{"compound": "Au_2 cluster on the hydroxylated (-111) surface of monoclinic HfO2 with 2.3 nm⁻² terminal OH and 2.3 nm⁻² bridging OH", "system": "lowest form found, unreacted with the surface", "method": "HSE06+D3(BJ)//r²SCAN+rVV10", "remark": "the same calculation in r2SCAN+rVV10 missed its lab check", "binding energy per atom relative to isolated adatoms (positive = bound) [eV]": 1.24, "detachment energy of one atom to an isolated adatom [eV]": 2.49, "E_bind per atom, free-atom reference (positive = stable) [eV]": 2.24}
{"compound": "SiO2(0001) (α-quartz) with 9.7 geminal silanols/nm², post-modified with 1.4 HF/nm²", "system": "recoil ejection of H2O from the surface, kick along the outward normal to the group H2O as a whole, which has no covalent bonds to the surface and whose H is outermost, 1.44 nm² cell at 0 K", "method": "r²SCAN molecular dynamics", "remark": "not checked against measurements; may be off, as the trajectory didn't conserve energy well", "estimated outward translational kinetic energy of emitted H2O far from the surface, given a recoil of 0.7655 eV [eV]": 0.02}